tetragonal Br5ClFr2Nb in I4mm
functional: r²SCAN+rVV10
conduction-band density-of-states effective mass: 3.2 m₀
N_c at 300 K: 1.4e+20 per cm³
energy offset of the next same-spin conduction band: 0.04 eV
effective mass of holes: 15 m₀
hole DOS mass m_dh: 7.1 m₀
VB effective density of states at 300 K: 4.7e+20 per cm³

orthorhombic Ba2InLaS5 in Cmc21
functional: r²SCAN+rVV10 shifted to the HSE06 gap
n (E ∥ a, λ = 589 nm): 2.49
refractive index for 589 nm light polarised parallel to the b-axis: 2.44
n (E ∥ c, λ = 589 nm): 2.47

orthorhombic As2K2Sn in Ibam
functional: r²SCAN+rVV10
volume: 33.1 Å^3/atom

Pd3PtGa4 in R3
functional: r²SCAN
nearest-neighbour Pt–Ga distance: 2.54 angstrom
nearest-neighbour Pd–Ga distance: 2.55 angstrom

monoclinic Bi2O12S3 in C2/c
functional: r²SCAN
pressure coefficient of the band gap dE_g/dP: 23.4 meV/GPa
calculated dE_g/d ln V: -0.88 eV
bulk modulus (K): 37.8 GPa

orthorhombic BaBiO3 in Imma
functional: r²SCAN
λ_dip (reflectance): 680 nm
R at the reflectance dip: 1 %

Zr3Zn3Al2 in Cmcm
functional: r²SCAN
interband ε_2 at 0.5 eV: 79
interband ε_2 at 0.75 eV: 43
interband ε_2 at 1 eV: 36
interband ε_2 at 1.25 eV: 33
interband ε_2 at 1.5 eV: 25
interband ε_2 at 2 eV: 15

Y3Ir2Ag in P4/mmm
functional: r²SCAN
partial DOS of Y 4d states at E_F per eV and Y atom: 0.47
partial DOS of Ir 5d states at E_F per eV and Ir atom: 0.43
partial DOS of Ag 4d states at E_F per eV and Ag atom: 0.051

Rb3NpPu2Se6 in C2/m
functional: HSE
calculated bandgap energy: 1.87 eV

tetragonal Ag2MgS4Sb in I-4
functional: r²SCAN+rVV10
N(E_F) with SOC: 0.26 per eV per atom

tetragonal Ca2NSnSr in P4/mmm
functional: r²SCAN+rVV10
volume: 24.9 Å^3/atom

monoclinic AsGeI2La4 in P2/m
functional: r²SCAN+rVV10
interband ε_2 at 3 eV: 8.3
interband ε_2 at 5 eV: 6.1

tetragonal Al8IrSc2 in P4/mmm
functional: r²SCAN
small-sphere absorption in water over the 400–700 nm range: 12 μm²/μm³
small-sphere absorption in water over the 700–1350 nm range: 4.9 μm²/μm³

orthorhombic SeTe3Y4 in Cmmm
functional: r²SCAN+rVV10
partial DOS of Y 4d states at E_F per eV and Y atom: 0.71
partial DOS of Te 5s states at E_F per eV and Te atom: 0.006
partial DOS of Te 5p states at E_F per eV and Te atom: 0.064
partial DOS of Se 4p states at E_F per eV and Se atom: 0.033

orthorhombic Ga6InMg2 in Immm
functional: r²SCAN
electric field gradient (EFG) V_zz at magnesium nuclei: -1.02 ×10²¹ V/m²
EFG asymmetry (Mg): 0.19
magnitude of e²qQ/h at the Mg site: 4.90 MHz
highest Mg NQR frequency: 1.46 MHz
electric field gradient (EFG) V_zz at indium nuclei: 7.26 ×10²¹ V/m²
EFG asymmetry (In): 0.75

monoclinic Ba3I2Pb in C2/c
functional: r²SCAN+rVV10
Bader volume averaged over Ba sites: 32.2 Å³
Bader volume averaged over Pb sites: 65.5 Å³
Bader volume averaged over I sites: 54.7 Å³

HfNiSi3 in Cmmm
functional: r²SCAN
N(E_F) with SOC: 0.18 per eV per atom
E_coh (SOC): 5.44 eV/atom

TlInThCl6 in P-31c
functional: r²SCAN+rVV10
in-plane (ab) electron effective mass: 23 m₀
electron effective mass along [001]: 9.1 m₀

Nb2PtS6 in C2/m
functional: r²SCAN+rVV10
nearest-neighbour Pt–S distance: 2.33 angstrom
nearest-neighbour Nb–S distance: 2.48 angstrom

orthorhombic Ta3W13 in Amm2
functional: r²SCAN
volume: 16.2 Å^3/atom

monoclinic Ca4IrPd in C2/c
functional: r²SCAN
remark: elastically unstable
elastic constant C46: 6.3 GPa

monoclinic CoO6SeSr in C2
functional: r²SCAN+U shifted to the HSE06 gap
threshold energy for direct absorption of 1 per micrometer: 2.85 eV
calculated E_onset − E_g: 0.03 eV
threshold energy for direct absorption of 10 per micrometer: 3.52 eV
α_dir(589 nm): 0.00 per μm
ideal solar cell efficiency for a 0.5 μm thick absorber with direct absorption only: 6.2 %

GdO3Ru perovskite
functional: r²SCAN shifted to the HSE06 gap
n (E ∥ a, λ = 589 nm): 3.26
refractive index for 589 nm light polarised parallel to the b-axis: 3.74
n (E ∥ c, λ = 589 nm): 3.48

tetragonal FeGeIr4Zn2 in P4/mmm
functional: r²SCAN
avg. Im ε_inter for λ from 800 to 2500 nm: 21